| crystal | space group | system | method | remark | ΔE_sub [eV] |
|---|---|---|---|---|---|
| enargite-type Cu3PSe4 | - | Pt incorporated on the Cu sublattice (site 2 of 2), 1 out of 12 | r²SCAN+rVV10 | doubtful: it includes the strain energy of another functional's geometry | 1.3 |
| tetradymite-type Bi2Se2Te | - | Al incorporated on the Bi sublattice, 1 out of 14 | PET-OMAD-S (machine-learned potential) | doubtful: it includes the strain energy of another functional's geometry | -0.5 |
| Sc6As2P3S | P-1 | Ti substituting for Sc (next to 1 As, 3 P and 2 S), 1 in 18 | r²SCAN | - | 1.6 |
| ramsdellite O2Ti | No. 62 | Na incorporated on the Ti sublattice, 1 out of 8 | HSE06 | - | 11.0 |
| AsGaInN | No. 26 | Si incorporated on the N sublattice, 1 out of 8 | r²SCAN+D4 | - | 2.1 |
| Ag2Bi2O2SSe | No. 99 | P incorporated on the S sublattice, 1 out of 4 | rVV10 | - | 1.8 |
| Ca4O6Pd | No. 167 | Mg incorporated on the Ca sublattice (6-fold site), 1 out of 16 | SevenNet-l3i5 (machine-learned potential) | - | 0.6 |
| Al3B2InP6 | No. 156 | Pb incorporated on the Al sublattice (site 1 of 3), 1 out of 9 | SevenNet-0 (machine-learned potential) | - | 2.8 |
| LaNNi | No. 131 | P incorporated on the N sublattice, 1 out of 8 | HSE06 | - | 0.9 |
| AuCu2In4Ni5 | No. 156 | Co incorporated on the Cu sublattice (next to 3 Au, 5 In and 6 Ni), 1 out of 6 | PBEsol | - | 0.6 |
| Ge6Se3SnTe4 | No. 8 | Cu incorporated on the Sn sublattice, 1 out of 4 | PBEsol | - | 0.9 |
| Au3Ba2SnZn4 | No. 21 | Cd incorporated on the Zn sublattice (site 2 of 3), 1 out of 12 | PET-MAD-S 1.6 (machine-learned potential) | - | 0.1 |